Calculated properties

Within DFT-r2SCAN, the (011) surface plane of Nb$_{4}$PtZn$_{2}$ (Cmmm, No. 65) is found to have an electron work function of 4.11 eV.

The (0001) surface plane of In$_{3}$Te$_{2}$ (R$\bar{3}$m, No. 166) was studied in r2SCAN+rVV10, where its electron work function equals 4.24 eV.

Within DFT-r2SCAN, the (001) surface plane of ZrW$_{4}$Zn (P4/nmm, No. 129) is found to have an electron work function of 3.89 eV.

Within DFT-r2SCAN, the (0001) surface plane of CsTi$_{18}$Mo$_{3}$C$_{18}$O$_{6}$ (P$\bar{6}$2m, No. 189) is found to have an electron work function of 1.33 eV.

The (110) surface plane of Ag$_{4}$Au$_{9}$ (Fm$\bar{3}$m, No. 225) was studied in DFT-r2SCAN, where its electron work function equals 4.80 eV.

The (0001) surface plane of TlSnNb$_{2}$S$_{4}$ (P$\bar{3}$m1, No. 164) was studied in r2SCAN+rVV10, where its electron work function equals 6.12 eV.

The (11$\bar{2}$0) surface plane of Ag$_{4}$ScSn$_{3}$Te$_{8}$ (R$\bar{3}$m, No. 166) was studied in DFT-r2SCAN, where its electron work function equals 4.92 eV.

Within r2SCAN+rVV10, the (103) surface plane of ThScBi (I4/mmm, No. 139) is found to have an electron work function of 3.51 eV.

Within r2SCAN+rVV10, the (0001) surface plane of CsPt$_{3}$In$_{5}$Ga (R$\bar{3}$m, No. 166) is found to have an electron work function of 2.36 eV.

Within DFT-PBEsol, the (023) surface of Y2AcS4 (Cmcm) is found to have an electron work function of 3.60 eV.

Within DFT-r2SCAN, the (110) surface plane of Zr$_{4}$TiAgIn$_{2}$ (I4/mcm, No. 140) is found to have an electron work function of 3.78 eV.

The (010) surface of VNiB3 (Cmcm) was studied in DFT-r2SCAN, where its electron work function equals 5.13 eV.